r2SCAN molecular dynamics gives the recoil ejection of O from the surface of initially bare TiN(100), then modified (N replaced by 2 O: 1.4 per nm²) (O recoil perpendicular to and away from the surface, outermost site, 1 O–Ti surface bond, cell area 0.71 nm², 0 K) (remark: not checked against measurements; from the kinematics of one elastic head-on hit from behind, so not a sputtering threshold) an E_min for He ions to deliver the threshold recoil of 12.8 eV, an E_min for Ne ions to deliver the threshold recoil of 8.29 eV, an E_min for Ar ions to deliver the threshold recoil of 10.0 eV, an E_min for Kr ions to deliver the threshold recoil of 15.2 eV, an E_min for Xe ions to deliver the threshold recoil of 21.1 eV and a minimum electron kinetic energy needed to reach the recoil threshold of 56.5 keV. r2SCAN molecular dynamics gives the recoil ejection of Cl from the surface of (111) face of silicon with one chlorine atom bonded to each outermost atom (Cl recoil perpendicular to and away from the surface, outermost site, 1 Cl–Si surface bond, cell area 1.15 nm², 0 K) (remark: this method missed its lab check on differences between elements' cohesive energies; from the kinematics of one elastic head-on hit from behind, so not a sputtering threshold) an E_min for He ions to deliver the threshold recoil of 13.3 eV, an E_min for Ne ions to deliver the threshold recoil of 5.25 eV, an E_min for Ar ions to deliver the threshold recoil of 4.87 eV, an E_min for Kr ions to deliver the threshold recoil of 5.81 eV, an E_min for Xe ions to deliver the threshold recoil of 7.25 eV and a minimum electron kinetic energy needed to reach the recoil threshold of 73.2 keV. r2SCAN molecular dynamics gives the recoil ejection of Cl from the surface of Si0.5Ge0.5(100)-(2×1), with one H on each dimer atom, then modified (added HCl: 4.9 per nm²) (kick along the outward normal to the Cl atom, which has 1 Cl-Si bond to the surface and is outermost, 1.22 nm² cell at 0 K) (remark: not checked against measurements; from the kinematics of one elastic head-on hit from behind, so not a sputtering threshold) an E_min for He ions to deliver the threshold recoil of 11.3 eV, an E_min for Ne ions to deliver the threshold recoil of 4.46 eV, an E_min for Ar ions to deliver the threshold recoil of 4.14 eV, an E_min for Kr ions to deliver the threshold recoil of 4.93 eV, an E_min for Xe ions to deliver the threshold recoil of 6.15 eV and a minimum electron kinetic energy needed to reach the recoil threshold of 62.7 keV. r2SCAN molecular dynamics gives the recoil ejection of O from the surface of bare anatase TiO2(101) (O sitting 0.64 Å below the top atom, 3-fold coordinated to substrate Ti, kicked straight out along the normal, lateral cell area 1.16 nm², 0 K) (remark: not checked against measurements; from the kinematics of one elastic head-on hit from behind, so not a sputtering threshold) an E_min for He ions to deliver the threshold recoil of 15.3 eV, an E_min for Ne ions to deliver the threshold recoil of 9.96 eV, an E_min for Ar ions to deliver the threshold recoil of 12.0 eV, an E_min for Kr ions to deliver the threshold recoil of 18.3 eV, an E_min for Xe ions to deliver the threshold recoil of 25.4 eV and a minimum electron kinetic energy needed to reach the recoil threshold of 67.2 keV. r2SCAN molecular dynamics predicts that the recoil ejection of N from the surface of clean (10-10) surface of AlN (kick 50° from the outward normal at a random open azimuth to the N atom, which has 3 N-Al bonds to the surface and is outermost, 0.93 nm² cell at 0 K) (remark: not checked against measurements; from the kinematics of one elastic head-on hit from behind, so not a sputtering threshold) has an E_min for He ions to deliver the threshold recoil of 14.9 eV, an E_min for Ne ions to deliver the threshold recoil of 10.7 eV, an E_min for Ar ions to deliver the threshold recoil of 13.4 eV, an E_min for Kr ions to deliver the threshold recoil of 21.0 eV, an E_min for Xe ions to deliver the threshold recoil of 29.6 eV and a minimum electron kinetic energy needed to reach the recoil threshold of 62.1 keV. r2SCAN molecular dynamics predicts that the recoil ejection of Cu from the surface of (111) surface of copper, initially bare, with 13.7 hydrogen atoms added per square nanometer (kick along the outward normal to the Cu atom, which has 9 Cu-Cu and 3 Cu-H bonds to the surface and lies 0.79 Å below the highest atom, 0.66 nm² cell at 0 K) (remark: this method missed its lab check on differences between elements' cohesive energies; it passes close to another atom; from the kinematics of one elastic head-on hit from behind, so not a sputtering threshold) has an E_min for He ions to deliver the threshold recoil of 24.7 eV, an E_min for Ne ions to deliver the threshold recoil of 7.51 eV, an E_min for Ar ions to deliver the threshold recoil of 5.80 eV, an E_min for Kr ions to deliver the threshold recoil of 5.60 eV, an E_min for Xe ions to deliver the threshold recoil of 6.25 eV and a minimum electron kinetic energy needed to reach the recoil threshold of 140 keV. r2SCAN molecular dynamics gives the recoil ejection of Mg from the surface of clean (100) surface of MgO (Mg sitting 0.04 Å below the top atom, 5-fold coordinated to substrate O, kicked straight out along the normal, lateral cell area 1.41 nm², 0 K) (remark: not checked against measurements; from the kinematics of one elastic head-on hit from behind, so not a sputtering threshold) an E_min for He ions to deliver the threshold recoil of 25.3 eV, an E_min for Ne ions to deliver the threshold recoil of 12.4 eV, an E_min for Ar ions to deliver the threshold recoil of 13.1 eV, an E_min for Kr ions to deliver the threshold recoil of 17.7 eV, an E_min for Xe ions to deliver the threshold recoil of 23.3 eV and a minimum electron kinetic energy needed to reach the recoil threshold of 122 keV. r2SCAN molecular dynamics gives the recoil ejection of Al from the surface of clean (110) surface of RuAl (kick along the outward normal to the Al atom, which has 6 Al-Ru and 4 Al-Al bonds to the surface and lies 0.01 Å below the highest atom, 1.00 nm² cell at 0 K) (remark: not checked against measurements; r2SCAN probably overstates the slab's magnetism; from the kinematics of one elastic head-on hit from behind, so not a sputtering threshold) an E_min for He ions to deliver the threshold recoil of 16.5 eV, an E_min for Ne ions to deliver the threshold recoil of 7.57 eV, an E_min for Ar ions to deliver the threshold recoil of 7.71 eV, an E_min for Kr ions to deliver the threshold recoil of 10.1 eV, an E_min for Xe ions to deliver the threshold recoil of 13.1 eV and a minimum electron kinetic energy needed to reach the recoil threshold of 84.3 keV.